Formula & Symmetry & System & Theory & Remark & Result \\
\hline
cubic perovskite strontium titanium oxide & - & uniaxially strained by +2.4% along [110] & DFT-PBEsol & - & harmonic average of the effective mass of holes over crystal directions 1.186 m_0; strain energy E$_{s}$ 5.708 meV atom⁻¹; tension-positive uniaxial stress 6.618 GPa \\
ordered Ge$_{0.3}$Si$_{0.7}$ & #44 & - & DFT-PBEsol & - & harmonic average of the effective mass of holes over crystal directions 0.174 m_0 \\
Sn$_{3}$SSe$_{5}$ & #146 & - & LAK & - & harmonic average of the effective mass of holes over crystal directions 0.627 m_0 \\
α-PbO2-type stannic oxide & - & - & DFT-PBEsol & doubtful & harmonic average of the effective mass of holes over crystal directions 2.209 m_0 \\
CdZn3O4 & Cm & - & DFT-PBEsol & doubtful: the gap is so narrow that the bands may be inverted & harmonic average of the effective mass of holes over crystal directions 0.199 m_0 \\
SrCaHf$_{2}$O$_{6}$ & #25 & - & WC & doubtful & harmonic average of the effective mass of holes over crystal directions 1.742 m_0 \\
ordered Ge$_{0.5}$Si$_{2.5}$N$_{4}$ & #82 & under biaxial strain of +1.6% in the (001) plane, other dimensions fixed & GFN1-xTB (tight binding) & doubtful & harmonic average of the effective mass of holes over crystal directions 2.502 m_0 \\
BaAl$_{2}$TiO$_{6}$ & #123 & - & DFT-r2SCAN & - & harmonic average of the effective mass of holes over crystal directions 1.893 m_0 \\
Na4Br3Cl & Pm-3m & at 0.5 GPa & BLYP & - & harmonic average of the effective mass of holes over crystal directions 1.143 m_0 \\
Pb3Ge5S3Se5 & - & sheet, on the lattice of Sn3Ge5S3Se5 & optB88-vdW & - & harmonic average of the effective mass of holes over crystal directions 0.319 m_0 \\
barium calcium tungsten oxide & #225 & biaxially strained by +1.6% in the (001) plane & GLLB-SC & doubtful & harmonic average of the effective mass of holes over crystal directions 2.167 m_0 \\
MgSn$_{2}$ZnO$_{4}$ & #129 & - & DFT (LDA) & - & harmonic average of the effective mass of holes over crystal directions 0.686 m_0 \\
ordered ZnS$_{0.5}$Te$_{0.5}$ & #156 & sheared by +2.25% between the [1$\bar{1}$00] and [11$\bar{2}$0] axes & RPBE+D3 & - & harmonic average of the effective mass of holes over crystal directions 0.263 m_0 \\
LaSbAl$_{2}$O$_{6}$ & #155 & - & DFT-PBEsol & - & harmonic average of the effective mass of holes over crystal directions 1.059 m_0 \\
BeZnO2 & I-42d & - & TASK & - & harmonic average of the effective mass of holes over crystal directions 1.324 m_0 \\
ordered W$_{0.5}$Mo$_{0.5}$S$_{2}$ & #160 & - & DFT-r2SCAN & - & harmonic average of the effective mass of holes over crystal directions 0.630 m_0 \\
ordered Hf$_{0.5}$Zr$_{0.5}$S$_{2}$ & - & two-dimensional (2D) nanosheet, uniaxially strained in-plane by +2%, normal to a shortest lattice vector & DFT-PBE & - & harmonic average of the effective mass of holes over crystal directions 0.262 m_0; strain energy E$_{s}$ 3.414 meV atom⁻¹; uniaxial membrane stress (negative in compression) 1.441 N/m \\
Al$_{7}$P$_{3}$Sb$_{4}$ & #44 & - & DFT-PBE & - & harmonic average of the effective mass of holes over crystal directions 0.248 m_0 \\
SnWO$_{5}$ & #6 & - & rSCAN & doubtful & harmonic average of the effective mass of holes over crystal directions 2.127 m_0 \\
Ba$_{2}$BiTaO$_{6}$ & #25 & - & rev-vdW-DF2 & doubtful & harmonic average of the effective mass of holes over crystal directions 1.129 m_0 \\
dimagnesium silicate & #164 & - & DFT (LDA) & - & harmonic average of the effective mass of holes over crystal directions 3.261 m_0 \\
cubic cesium lead trichloride & - & at 2 GPa & PBE+D3(BJ) & - & harmonic average of the effective mass of holes over crystal directions 0.155 m_0 \\
willemite-II trisilicon tetranitride & - & sheared by +1.12% between the [001] and [110] axes & r2SCAN+D4 & doubtful & harmonic average of the effective mass of holes over crystal directions 1.291 m_0 \\
SrPbHf$_{2}$O$_{6}$ & #121 & - & AM05 & doubtful & harmonic average of the effective mass of holes over crystal directions 1.775 m_0 \\
NaAgNb$_{2}$O$_{6}$ & #146 & - & DFT-PBEsol & doubtful & harmonic average of the effective mass of holes over crystal directions 2.007 m_0 \\
InGa$_{2}$P$_{3}$ & #119 & - & DFT-r2SCAN & - & harmonic average of the effective mass of holes over crystal directions 0.219 m_0 \\
sodium chromium oxide & #12 & - & DFT-PBEsol & - & harmonic average of the effective mass of holes over crystal directions 2.316 m_0; maximum atom-resolved spin moment 2.682 μB \\
Pb$_{2}$TiSiO$_{6}$ & #225 & - & DFT (LDA) & - & harmonic average of the effective mass of holes over crystal directions 0.429 m_0 \\
rhombohedral barium titanium oxide & #160 & biaxially strained by +1.5% in the (0001) plane & WC & doubtful: the result may have an error that comes from the set-up or the analysis & harmonic average of the effective mass of holes over crystal directions 1.308 m_0 \\
Mg2PI & P3m1 & - & rSCAN & doubtful & harmonic average of the effective mass of holes over crystal directions 0.523 m_0 \\
SnTiSi$_{2}$O$_{8}$ & #119 & - & mBJ & - & harmonic average of the effective mass of holes over crystal directions 2.442 m_0 \\
HfSSe & - & two-dimensional (2D) nanosheet, uniaxially strained by +0.8% along a shortest lattice vector & DFT-PBEsol & - & harmonic average of the effective mass of holes over crystal directions 0.191 m_0; strain energy E$_{s}$ 0.524 meV atom⁻¹; uniaxial membrane stress (negative in compression) 0.593 N/m \\